Simulation summary

* Si(100)-(2×1) with H-Si-Si-H surface dimers (one H per dimer atom), reaction Si-H* + EtOH → Si-OEt* + H2 (EtOH = ethanol), cell footprint 1.18 nm², gas pressure set to 10 Pa: transition-state theory on ωB97M-V//r²SCAN+rVV10 (remark: r2SCAN+rVV10 missed its lab check on sticking probabilities; with estimated vibrations) log10 of the rate constant of the reaction from the adsorbed state in s⁻¹ (250 °C) -2.7
* IGZO (#10), Rh_Ga, Ga and Zn ordered in rows, charge +1, spin 1/2, about Cs symmetry, nucleus: Zn with 4 O at 1.96 to 2.06 Å, 3.42 Å from the atom with the most spin, mean of 2 alike: r²SCAN on HSE06 geometries (remark: the isotropic part lacks core polarization) isotropic ⁶⁷Zn hyperfine coupling a 5.75 MHz, axial ⁶⁷Zn hyperfine coupling b (A∥ = a + 2b) 1.32 MHz
* hydroxylated α-cristobalite SiO2(101) (single silanols, 4.9 OH/nm²), Al atom (bonded to 3 C, and to O of the surface) of intact adsorbed Al(iBu)3, adsorbed at an areal density of 0.61/nm²: r²SCAN ΔSCF on r²SCAN+rVV10 geometries (remark: its lab check passed, but had no case like this; its calibration, in a metal, may not carry over) core-level Al 2p3/2 binding energy (from the vacuum level of the adsorbate-free surface, calibrated to one measured line) 77.65 eV
* the reaction Rh(acac)* + O* → Rh* + CH3C(O)2CHC(CH3)O* on Rh(211), acac: acetylacetonate: optB88-vdW//rev-vdW-DF2 (remark: this method puts whole depositions too far uphill) reaction energy (each species adsorbed separately) 0.91 eV
* isolated neutral W–W atom pair, lowest state identified, atoms colliding head-on, vs. initial relative kinetic energy: scalar-relativistic ωB97M-V (remark: not checked against measurements; lacks spin-orbit coupling, which matters here) distance of closest approach (at 1 eV) 1.714 Å, distance of closest approach (at 3 eV) 1.660 Å, distance of closest approach (at 10 eV) 1.547 Å, distance of closest approach (at 30 eV) 1.394 Å, distance of closest approach (at 100 eV) 1.184 Å
* clean Mo(110) surface, MoO2Cl2 adsorbed on a full inhibitor layer of 1,2,4-triazole (bound by triazole → C2H3N3*; 2.6 per nm²), cell footprint 1.54 nm², gas pressure set to 10 Pa: transition-state theory on optB88-vdW//r²SCAN+rVV10 (remark: not checked against measurements; with estimated vibrations) log10 of the equilibrium fractional coverage by the intact molecule, ignoring reactions (400 °C) 0.0
* one Ir atom adsorbed on the Cu(100) slab with an applied equibiaxial tensile strain of 1.5%: r²SCAN+rVV10 (remark: this method missed its lab check on metal adatoms) adsorption energy from the free atom (negative if bound) -5.089 eV
* gas-phase dissociative electron attachment e⁻ + GeEt3Cl → GeEt3⁻ + Cl: ωB97M-V//ωB97X-D3(BJ) (remark: not checked against measurements) thermochemical threshold energy at 0 K 3.23 eV
* clean (001)-oriented C54 TiSi2 surface, surface Si atom (bonded to 2 Si and 3 Ti, and to O of the adsorbate; 0.1 Å below the adsorbate-free surface's top heavy atom) beside reacted H2O2 (split into OH (on Ti) and OH (on Si and Ti)), adsorbed at an areal density of 0.64/nm²: r²SCAN on r²SCAN+rVV10 geometries (remark: the thin slab distorts; the surface is metastable, as it has a lower form; other products may be lower) Bader charge of Si (ground state) 0.24 e, Bader charge of Si (with the core hole, counting its charge) -0.27 e
* fluorinated monoclinic ZrO2(001), with 7.5 bridging F per nm², after adsorbing 3.7 HF per nm², reaction HF(g) → HF(surface, split or whole), lateral cell area of 1.07 nm²: HSE06//r²SCAN+rVV10 (remark: not checked against measurements) mean reaction energy (from zero up to this coverage) -1.31 eV, mean reaction energy (from 1.9 per nm² up to this coverage) -1.29 eV
* Tl-substituted SiGe (F-43m, 3.12% Tl occupancy on the Ge site, 7.3×10²⁰ cm⁻³), neutral dopants arranged periodically in an ordered alloy, fixed undoped r2SCAN cell, without spin-orbit interaction: r2SCAN (remark: not checked against measurements) dopant scattering potential for holes (rms matrix element times cell volume, between states 0.57 Å⁻¹ apart and 0.34 eV from the band edge) 120 eV Å³
* wurtzite-type Al0.75Sc0.25N with boron substituted on 8.33% of the cation sites, (0001)-oriented film at +3% biaxial strain, single Al32Sc12B4N48 special quasirandom structure, lowest unconstrained polarization-switching path found for 48 formula units: HSE06 on r²SCAN+rVV10 geometries (remark: not checked against measurements) switching barrier 44.5 meV per formula unit
* wurtzite-type Ga0.75Sc0.25N with indium substituted on 8.33% of the cation sites, no applied stress, one quasirandom Ga32Sc12In4N48 supercell, lowest-energy route found for polarity inversion of 48 f.u., path unconstrained: PBEsol (remark: not checked against measurements) switching barrier 84.2 meV per formula unit
* In2O3 (cubic, Ia-3) with 6.25% Nb occupancy of the In sublattice (1.9×10²¹ cm⁻³), periodic supercell, dopant charge state q = 0, site next to 6 O, undoped r2SCAN cell parameters, site point group 2, SOC not included: TASK on r²SCAN geometries (remark: the same calculation in HSE06 missed its lab check; another form is close in energy, and other methods may prefer it; the mass is rough, as the band is strongly mixed) optical effective mass of the electrons 0.587 m_e, unscreened plasma energy 2.12 eV
* amorphous TiO2 with 4.1 OH per nm², reaction C4H12NSi* + H2O → C4H13NOSi + H* at a full inhibitor layer of bis(dimethylamino)dimethylsilane (bound by SiMe2(NMe2)2 + H* → SiC4H12N* + C2H7N; 2.0 per nm²), 1.46 nm² cell, gas at 10 Pa: transition-state theory on rev-vdW-DF2//r²SCAN+rVV10 (remark: r2SCAN+rVV10 missed its lab check on layers' densities and losses; one patch of a glass that a learned potential made; the loss may only thin the layer; with estimated vibrations) log10 of the net rate per site in s⁻¹, ignoring competing reactions (150 °C) -7.0, log10 of the net rate per site in s⁻¹, ignoring competing reactions (250 °C) -5.8, log10 of the net rate per site in s⁻¹, ignoring competing reactions (350 °C) -4.9, log10 of the net rate per site in s⁻¹, ignoring competing reactions (450 °C) -4.3
* Al(CH3)Cl2 adsorbed on Al-terminated RuAl(100): RPBE//rev-vdW-DF2 (remark: the same calculation in rev-vdW-DF2 missed its lab check on binding energies) harmonic free energy of adsorption at 10 Pa (200 °C) 0.02 eV, harmonic free energy of adsorption at 10 Pa (300 °C) 0.30 eV, harmonic free energy of adsorption at 10 Pa (400 °C) 0.57 eV